Computed values

1. Y2AlInBr8 (P-1), on the lattice of Y2AlInI8: rVV10 calculated bandgap 2.1 eV
2. Ge2BiSbSe5 (Cm), +1% uniaxial strain along [100]: PBEsol (remark: without LO-TO splitting) highest optical phonon frequency at Γ 185 cm^-1
3. Sr₂Y₂O₅ (C2/m): PBEsol incompressibility 116 GPa
4. WMoRu2 (Pmmm): HISS calculated bandgap 0.0 eV
5. Ti₃Ir₂NiInAl₂ (Amm2): SevenNet-l3i5 (machine-learned potential) mean atomic volume 15 Å³ per atom
6. LiSrSb (P4/nmm): r²SCAN (remark: doubtful) effective mass of electrons 0.21 m0
7. PbSn2ZnSe2S2 (Cm): r²SCAN low-frequency dielectric constant 23
8. Sc₂GeSb₂Te₇ (P-3m1), +2% (0001) biaxial strain: LDA total energy per atom referenced to zero strain 5.583 meV/atom, mean in-plane normal stress in the tension-positive convention 1.550 GPa
9. RbYS₂ (P6₃/mmc), +0.75% (10-10) biaxial strain: r²SCAN (remark: without LO-TO splitting) highest optical phonon frequency at Γ 311 cm^-1
10. SnSi₉ (I-4): GFN1-xTB (tight binding) speed of sound (shear waves, polycrystal) 3.999 km/s, Debye temperature from elastic wave velocities 468.7 K
11. Li₂CS₃ (P2₁/m): vdW-DF2 mean atomic volume 21 Å³ per atom
12. InMoO4F (C2/m), +1.5% uniaxial strain along [001]: r²SCAN low-frequency dielectric constant 6